Calculated properties

K2S2O4ClF (space group No. 6), uniaxial strain ∥ [100]: -1% by DFT (LDA) (remark: doubtful: it relaxed to a cell whose proportions differ from the given one's by over 8%) => hole conductivity effective mass (directional harmonic mean) 0.470 mₑ, strain energy per atom 0.336 meV atom⁻¹, σ_uniaxial (tensile > 0) -0.635 GPa
ZrVC2 (space group R-3m) by optB88-vdW => DOS within ~0.2 eV of EF 0.467 states/eV per atom, average electron speed at the Fermi level 3.829 10⁵ m/s
In3NPAs (space group No. 44) by PBEsol+D3(BJ) => arithmetic mean of the Voigt and Reuss shear moduli 29.76 GPa, Young's modulus (Voigt–Reuss–Hill average) 79.55 GPa, VRH Poisson's ratio 0.336, theoretical Vickers hardness (Hv, empirical model) 4.495 GPa, aggregate compressional wave velocity VP 4.577 km s⁻¹, transverse elastic wave velocity in the polycrystal 2.273 km s⁻¹
Li2NiIn intermetallic (space group No. 216) by PW91 => DOS within ~0.2 eV of EF 0.483 states/eV per atom, average electron speed at the Fermi level 6.595 10⁵ m/s, arithmetic mean of the Voigt and Reuss shear moduli 26.59 GPa, Young's modulus (Voigt–Reuss–Hill average) 69.72 GPa, single-crystal elastic constant C11 76.38 GPa, single-crystal elastic constant C12 54.12 GPa